{"formula": "Ba2NiF6", "sg": "P-3m1", "xc": "HSE06 hybrid DFT", "formation energy [eV per atom]": -3.5}
{"formula": "SrEu2Al6Ge6", "sg": "P-31m", "xc": "r2SCAN meta-GGA", "remark": "doubtful: it includes the strain energy of another functional's geometry", "formation energy [eV per atom]": -0.5}
{"formula": "Pb5Si8C", "sg": "R3m", "xc": "r2SCAN meta-GGA", "formation energy [eV per atom]": 0.5}
{"formula": "PdCo2Si4", "sg": "R-3m", "xc": "RPA@r²SCAN", "formation energy [eV per atom]": -0.3}
{"formula": "K3NaAg2SbBi", "sg": "Imm2", "xc": "r2SCAN meta-GGA", "formation energy [eV per atom]": -0.4}
{"formula": "Nb2MoAl", "sg": "P42/mmc", "xc": "r2SCAN meta-GGA", "formation energy [eV per atom]": -0.2}
{"formula": "Pb2CaB6O12", "sg": "R-3", "xc": "WC", "remark": "doubtful: it includes the strain energy of another functional's geometry", "formation energy [eV per atom]": -2.3}
{"formula": "Ag2Cu7", "sg": "P-31m", "xc": "mBEEF", "remark": "doubtful: it includes the strain energy of another functional's geometry", "formation energy [eV per atom]": 0.1}